DFT results

[PET-OMAD-S (machine-learned potential)] orthorhombic Ir3PdGeSi (Pmma), at p = 3 GPa: mean atomic volume = 13.9 A^3/atom
[MACE-MPA-0 (machine-learned potential)] MnTiAsSb (P3m1): mean atomic volume = 18.9 A^3/atom
[PET-MAD-S 1.6 (machine-learned potential)] trigonal AlIn2N3 (P3m1): mean atomic volume = 13.8 A^3/atom
[WC] hexagonal BiAu2 (P63/mmc), at p = 1.5 GPa: mean density of states in a window of roughly ±0.2 eV centred on EF = 0.364 states/eV per atom
[r²SCAN+rVV10] AuO2 (P42/mnm) (remark: doubtful: it includes the strain energy of another functional's geometry): ΔE (vs. Cmcm phase) = -155.7 meV per atom
[DFT-LDA] Si3C5, two-dimensional (2D) nanosheet, +1.6% in-plane biaxial strain: ΔE vs. the undeformed cell = 9.140 meV per atom, average in-plane stress (tensile positive) = 4.629 N/m
[DFT-LDA] Pb4HgSnTe6 (P-3m1) (remark: doubtful: it includes the strain energy of another functional's geometry): ΔEf = -0.30 eV/atom
[r2SCAN meta-GGA] rhombohedral RuTiO3 (R3c), at p = 2.5 GPa: mean atomic volume = 10.2 A^3/atom